First-principles data

| Crystal | Symmetry | System | Method | Remark | Result | measured |
|---|---|---|---|---|---|---|
| Sc6C2Bi3 | I4/mmm, tetragonal | (101)-oriented surface, 8.7-Å-thick slab | DFT (PBEsol) | - | γ_surf 1.0 J/m² | - |
| rock-salt InAs | Fm-3m | (110) surface, 4.0 Å film | r2SCAN+SOC | - | work function φ 4.7 eV | InAs (F-43m): work function 4.9 eV (single crystal, (110) face, cleaved facet) |
| AlCuRu4Mo2 | R-3m, rhombohedral | point defect Vac_Ru^{0} (8-fold site), 32-atom supercell | r2SCAN+SOC | - | N(E) within ~0.4 eV of EF 0.379 states/eV per atom | - |
| ZnCd3Se3Te | Cm, monoclinic | - | DFT (PBEsol) | without LO-TO splitting | ω_max(Γ) 197 cm-1 | - |
| K5H3F2 | C2/m, monoclinic | (010)-oriented surface, 7.7-Å-thick slab | HSE06 hybrid DFT | - | computed Eg 3.3 eV | - |
| Cd7MgS4Se4 | P1, triclinic | - | HSE06 hybrid DFT | - | computed width of the largest electronic gap close to EF 2.024 eV; computed E_gap (HOMO-LUMO) 2.024 eV | - |
| MgSrGe3 | Cmcm, orthorhombic | (001)-oriented surface, 4.0-Å-thick slab | HSEsol | - | work function φ 3.8 eV | - |
| Au2AgZn | R-3m | (10-10) surface, 8.4 Å film | HISS | doubtful: the cells may differ in a second way, such as a distortion that only some of them made, so their differences needn't come from the stated change | N(E) within ~0.2 eV of EF 0.261 states/eV per atom | - |
| AlAgSeS | I212121, orthorhombic | - | HSE06 hybrid DFT | - | volumetric mass density 4.447 g/cm^3; mean nearest-neighbour distance 2.378 Å; lattice constant a 5.792 Å; lattice parameter b 5.949 Å; unit cell dimension c 10.66 Å; average nearest-neighbor distance around S (CN = 4) 2.429 Å | - |
| Ag6Al | I4/mmm | - | vdW-DF3-opt2 | - | computed Eg 0.0 eV | - |
| AlInSc2N4 | P4/mmm, tetragonal | point defect Sc_Al^{0}, 32-atom cell, μi = μi(pure element) | r2SCAN+rVV10 | doubtful: it includes the strain energy of another functional's geometry | defect formation enthalpy ΔHf -2.3 eV | - |
| Mg5Y | - | (101) film, about 13 Å thick ({301} on the underlying tetragonal axes) | HSE06 hybrid DFT | - | computed Eg 0.0 eV | - |